Calculated properties

α-cristobalite SiO2(101) surface with 4.9 single silanol groups per nm², C atom (in C6H16HfN2; bonded to 3 H and N; one of 2 alike) of the adsorbed product of the step O-H* + O-Hf(NEtMe)3* → (O)2Hf(NEtMe)2* + HNEtMe (earlier: Hf(NEtMe)4 binds at O-H and loses NEtMe as HNEtMe), coverage 0.61 per nm²; r2SCAN+rVV10 (remark: the product may have lower forms); shortest bond length C-H 1.09 Å; longest bond length C-H 1.10 Å; bond length C-N 1.46 Å; height above the adsorbate-free surface's top heavy atom 3.0 Å